Simulation summary

gaseous NiH(acac) (name: (acetylacetonato)hydridonickel) was studied in ωB97M-V without VV10//ωB97X-D3(BJ), where its dipole moment equals 3.74 D. gaseous SiCl(OH)(OSiH3)2 was studied in ωB97X-D3(BJ), where its dipole moment equals 0.88 D. Within ωB97X-D3(BJ), gaseous NiHI(PF3)3 is found to have a dipole moment of 2.45 D. Within PBE0-D3(BJ), gaseous PF3 is found to have a dipole moment of 0.98 D, a HOMO energy of -9.26 eV, a calculated HOMO-LUMO gap of 8.78 eV, a zero-point energy of 22.5 kJ/mol and a standard entropy at 298 K of 273 J/(mol K).